NbNi2Ag3Al2 [P3m1] by PET-OMat-S (machine-learned potential) => single-crystal elastic constant C44 29.18 GPa, Poisson's ratio (Voigt–Reuss–Hill average) 0.408, longitudinal wave velocity of the polycrystalline aggregate 4.457 km/s, polycrystalline transverse sound velocity 1.753 km/s, θ_D from elastic constants 235.9 K
VIr4Si5 [P3m1] by MACE-MPA-0 (machine-learned potential) => single-crystal elastic constant C44 65.02 GPa, Poisson's ratio (Voigt–Reuss–Hill average) 0.416
CuAu-I ordered InGaAs2 [P-4m2] by DFT-PBEsol => single-crystal elastic constant C44 42.67 GPa, Poisson's ratio (Voigt–Reuss–Hill average) 0.274, empirical-model Hv 4.941 GPa, longitudinal wave velocity of the polycrystalline aggregate 4.384 km/s, polycrystalline transverse sound velocity 2.446 km/s, θ_D from elastic constants 275.9 K
CdO [Fm-3m] by optPBE-vdW => single-crystal elastic constant C44 46.18 GPa, Poisson's ratio (Voigt–Reuss–Hill average) 0.337, longitudinal wave velocity of the polycrystalline aggregate 4.921 km/s, polycrystalline transverse sound velocity 2.438 km/s, θ_D from elastic constants 340.1 K; vs lab value: Debye temperature 255 K (NaCl type, 298 K, diffraction, X-ray Debye-Waller factors)
Ti2FePt [P4/mmm] by SevenNet-l3i5 (machine-learned potential) (remark: doubtful: it relaxed to a cell whose proportions differ from the given one's by over 8%) => single-crystal elastic constant C44 55.92 GPa, Poisson's ratio (Voigt–Reuss–Hill average) 0.378, longitudinal wave velocity of the polycrystalline aggregate 4.672 km/s, polycrystalline transverse sound velocity 2.068 km/s, θ_D from elastic constants 285.8 K
CoNi5Al2 [I4/mmm] by EAM (force field) => single-crystal elastic constant C44 64.32 GPa, Poisson's ratio (Voigt–Reuss–Hill average) 0.337, longitudinal wave velocity of the polycrystalline aggregate 4.991 km/s, polycrystalline transverse sound velocity 2.474 km/s, θ_D from elastic constants 359.4 K
Sc2TiSbO6 [R3] by MACE-MPA-0 (machine-learned potential) => single-crystal elastic constant C44 52.73 GPa, Poisson's ratio (Voigt–Reuss–Hill average) 0.355, longitudinal wave velocity of the polycrystalline aggregate 6.565 km/s, polycrystalline transverse sound velocity 3.112 km/s, θ_D from elastic constants 448.7 K
ScZn2SbO6 [R3] by MACE-MPA-0 (machine-learned potential) => single-crystal elastic constant C44 67.29 GPa, Poisson's ratio (Voigt–Reuss–Hill average) 0.302, longitudinal wave velocity of the polycrystalline aggregate 6.700 km/s, polycrystalline transverse sound velocity 3.566 km/s, θ_D from elastic constants 525.5 K
HfTi4N5 [I4/mmm] by PET-MAD-S 1.6 (machine-learned potential) => single-crystal elastic constant C44 111.2 GPa, Poisson's ratio (Voigt–Reuss–Hill average) 0.249, longitudinal wave velocity of the polycrystalline aggregate 7.767 km/s, polycrystalline transverse sound velocity 4.492 km/s, θ_D from elastic constants 687.9 K
Lu2C [R-3m], on the lattice of Y2C by CHGNet 0.3.0 (machine-learned potential) => single-crystal elastic constant C44 3.59 GPa, Poisson's ratio (Voigt–Reuss–Hill average) 0.295, longitudinal wave velocity of the polycrystalline aggregate 2.199 km/s, polycrystalline transverse sound velocity 1.186 km/s, θ_D from elastic constants 137.2 K
Ti2Si [I4/mcm], on the lattice of Ti2Ge by PET-OMat-S (machine-learned potential) => single-crystal elastic constant C44 103.6 GPa, Poisson's ratio (Voigt–Reuss–Hill average) 0.209, longitudinal wave velocity of the polycrystalline aggregate 7.290 km/s, polycrystalline transverse sound velocity 4.420 km/s, θ_D from elastic constants 572.4 K
Mn3Co3Ni4 [P3m1] by MACE-MPA-0 (machine-learned potential) => single-crystal elastic constant C44 66.76 GPa, Poisson's ratio (Voigt–Reuss–Hill average) 0.306, longitudinal wave velocity of the polycrystalline aggregate 5.665 km/s, polycrystalline transverse sound velocity 2.998 km/s, θ_D from elastic constants 449.9 K
half-Heusler TiNiGe by DFT-PBEsol => single-crystal elastic constant C44 99.94 GPa, Poisson's ratio (Voigt–Reuss–Hill average) 0.263, longitudinal wave velocity of the polycrystalline aggregate 6.422 km/s, polycrystalline transverse sound velocity 3.644 km/s, θ_D from elastic constants 493.9 K
CsCuGeF6 [P312] by PET-MAD-S 1.6 (machine-learned potential) => single-crystal elastic constant C44 12.26 GPa, Poisson's ratio (Voigt–Reuss–Hill average) 0.420, longitudinal wave velocity of the polycrystalline aggregate 3.160 km/s, polycrystalline transverse sound velocity 1.175 km/s, θ_D from elastic constants 150.3 K
VAsO5 [P4/nmm] by SevenNet-0+D3(BJ) (machine-learned potential) => single-crystal elastic constant C44 9.81 GPa, Poisson's ratio (Voigt–Reuss–Hill average) 0.261
Ni2PdIn2 [P3m1], on the lattice of Ni2CuIn2 by MACE-MPA-0 (machine-learned potential) => single-crystal elastic constant C44 33.44 GPa, Poisson's ratio (Voigt–Reuss–Hill average) 0.367, longitudinal wave velocity of the polycrystalline aggregate 4.354 km/s, polycrystalline transverse sound velocity 1.994 km/s, θ_D from elastic constants 262.9 K